At the r²SCAN+U level, Ca11Fe2O14 [P-3m1] shows a largest site-resolved magnetic moment of 3.70 μB, a volume magnetization μ0M of 0.00 T and an energy by which FM order is favored over the best competing order of -122 meV per magnetic atom.
At the r2SCAN meta-GGA level, Ce2YPaO8 [I-4m2] shows a density of 7.67 g cm⁻³, an energy relative to competing phases of 1 meV atom⁻¹ and a cohesive energy (E_coh) of 7.30 eV atom⁻¹.
At the r²SCAN+rVV10 level, MnNi2Bi [P21/m] shows a cell volume per atom of 16 Å3/atom.
According to r2SCAN meta-GGA, W4Fe4Si3As [P-43m] has a density of 10.98 g cm⁻³, an energy relative to competing phases of 141 meV atom⁻¹, a cohesive energy (E_coh) of 5.69 eV atom⁻¹ and an electronic density of states at the Fermi level N(EF) of 0.32 per eV per atom.
According to r2SCAN meta-GGA, NiIr5 [Pmmn] has a shear modulus G of 189 GPa and a modulus of elasticity in tension of 479 GPa.
According to r2SCAN meta-GGA, Y3WN5 [R-3m] has a net magnetization of 0.0 μB per atom.
According to r²SCAN+U, ZnCo2HfO6 [Pna21] (no spin) has a formation enthalpy of -2.0 eV atom⁻¹.
According to r²SCAN+rVV10, Ta2Bi2O [P1] has a cell volume per atom of 23 Å3/atom.
According to r2SCAN meta-GGA, 1T-palladium ditelluride has a net magnetization of 0.0 μB per atom.
According to r2SCAN meta-GGA, Cu3InO6 [P-3m1] has a net magnetization of 0.0 μB per atom.
According to r2SCAN meta-GGA, Zn3WO6 [P63/mcm] has a net magnetization of 0.0 μB per atom.
According to r2SCAN meta-GGA, Nd2Fe2O3Se2 [I4/mmm] (remark: 4f moments left out) has a net magnetization of 0.0 μB per atom.